Calculated properties

When HfSSe (P3m1) is calculated with r2SCAN (remark: doubtful: it includes the strain energy of another functional's geometry), the E_f is -1.68 eV atom⁻¹.

We ran HSE06 on a 2D form of InGaS₂ (remark: doubtful) and found that its electron affinity is 4.12 eV.

We ran r2SCAN+SOC on a 2D form of PbGeSe₂Te (180°-twisted bilayer, Se-on-Se stacking) and found that its electronic density of states near the Fermi level (within about 0.2 eV) is 0.582 states/eV per atom.

We ran LDA on a sheet of CdCl2 (two layers, parallel, Cl over Cd) and found that its calculated minimum direct band gap is 3.473 eV.

When LaGe2 (P6/mmm) is calculated with optB88-vdW (remark: doubtful: it includes the strain energy of another functional's geometry), the E_f is -0.63 eV atom⁻¹.

We ran HSEsol on a 2D form of MoTe₂ (180°-twisted bilayer, Te-on-Te stacking) and found that its electron affinity is 3.74 eV.

We ran r2SCAN on SnMgSiGeN₄ (Pm) (2/2 superlattice) (remark: doubtful) and found that its hole effective mass (harmonic mean over directions) is 1.000 m_e.

When Y2Au2SnGe (P3m1) (1 + 1 superlattice) is calculated with r2SCAN, the theoretical density is 9.501 g cm⁻³, the mean NN distance is 2.813 Å, the unit cell dimension a is 4.562 Å, the cell length c is 7.398 Å, the average bond length from Ge to its 10 closest atoms is 3.021 Å and the average bond length from Sn to its 10 closest atoms is 3.085 Å.